We ran HSE06 ΔSCF on r2SCAN geometries on Al on Si's site next to P on C's site in 4H-SiC [P63mc] (4H polytype, charge 0, on the C site with 4 Si at 1.89 Å and the Si site with 4 C at 1.88 to 1.89 Å, atom: Al with 3 C at 1.94 Å and 1 P at 2.23 Å, part of the defect) (remark: such values missed their lab check, which had only other elements) and found that its Al 2p core-level binding energy shift relative to substitutional Al on the Si site in charge state -1 is 0.52 eV.
When an Al atom (bonded to 1 O at 1.81 Å and 3 N at 1.90 to 1.93 Å; bonded to the added O; 1.3 Å into the Al0.25Ga0.75N from the interface at the N face (000-1) of Al0.25Ga0.75N) at an N dangling bond (backed by two Al and one Ga) with O in place of the N (charge 0; 1.0 Å into the Al0.25Ga0.75N from the interface at the N face (000-1) of Al0.25Ga0.75N) in a stack of SiO2 on the polar faces of Al0.25Ga0.75N is calculated with HSE06 ΔSCF (remark: atoms' shifts narrowly missed their lab check; one small model of the interface; the frozen core made Al's shifts 12% off in test molecules), the E$_{B}$(Al 2p, with defect) − E$_{B}$(Al 2p, same atom without defect) is 0.32 eV.
When the lithium-aluminum pair (LiZn–AlZn) in zinc-blende ZnSe (charge 0, atom: Al with 4 Se at 2.37 to 2.42 Å, part of the defect) is calculated with PBEsol ΔSCF on r2SCAN geometries (remark: such values missed their lab check, which had only other elements), the Al 2p core-level binding energy shift relative to substitutional Al on the Zn site in charge state +1 is -0.36 eV.